First-principles data

tetragonal BaHfO6PbSn (No. 123) (2 + 2 superlattice) was studied in SCAN (remark: doubtful: it includes the strain energy of another functional's geometry), where its formation energy equals -2.65 eV per atom.

ThSiTe (I4/mmm) was studied in rev-vdW-DF2 (remark: doubtful: it includes the strain energy of another functional's geometry), where its formation energy equals -0.92 eV per atom.

Within DFT-PBEsol, orthorhombic BrCsGeI2 (No. 47) is found to have a lattice constant a of 4.332 Å, a lattice constant b of 5.462 Å, a lattice constant c of 7.944 Å, a density of 4.764 g/cm³, a mean distance to the nearest neighbour of 3.085 Å and a mean distance from Ge to its 6 nearest neighbours of 2.907 Å.

orthorhombic HfO4Si (No. 65) was studied in DFT-PBE, where its density equals 7.138 g/cm³, its mean distance to the nearest neighbour equals 1.869 Å, its lattice constant a equals 6.405 Å, its lattice constant b equals 6.589 Å, its lattice constant c equals 2.983 Å and its mean distance from Hf to its 6 nearest neighbours equals 2.077 Å. When HfO4Si (hafnon, I41/amd) is measured, the density is 6.97 g/cm³ (calculated from X-ray cell, synthetic).